At the MS2 level, LaAlZrO5 [Amm2] (at 6 GPa) (remark: doubtful) shows a reciprocal of the direction-averaged inverse hole effective mass of 4.562 m_0.
At the GLLB-SC level, GeSi2O6 [C222] (remark: doubtful) shows a reciprocal of the direction-averaged inverse hole effective mass of 4.166 m_0.
At the LDA level, Cs3TaO8 [I-42m] (+3% biaxial strain in the (110) plane) (remark: doubtful) shows a reciprocal of the direction-averaged inverse hole effective mass of 3.621 m_0.
At the PBE level, In2BP2As [Imm2] shows a reciprocal of the direction-averaged inverse hole effective mass of 0.102 m_0, a modulus of rigidity (Hill average) of 43.34 GPa, a VRH Young's modulus of 108.5 GPa, a Poisson's ratio (Voigt–Reuss–Hill average) of 0.252 and a Vickers hardness (empirical model) of 6.544 GPa.
At the PBE level, LiPt2InF8 [I422] (remark: doubtful) shows a reciprocal of the direction-averaged inverse hole effective mass of 4.667 m_0.
In the lab, SiC (α, hexagonal, P63mc) shows a hole mass of 1 m_e. According to PBE, wurtzite carborundum has a reciprocal of the direction-averaged inverse hole effective mass of 0.703 m_0.
At the GLLB-SC level, rock-salt NaBr [Fm-3m] (at 3 GPa) shows a reciprocal of the direction-averaged inverse hole effective mass of 1.055 m_0.
At the WC level, Na5LiS6 [Amm2] (+0.8% biaxial strain in the (010) plane) shows a reciprocal of the direction-averaged inverse hole effective mass of 0.958 m_0, an energy relative to the unstrained structure of 0.551 meV per atom and an avg. in-plane stress (+ = tension) of 0.508 GPa.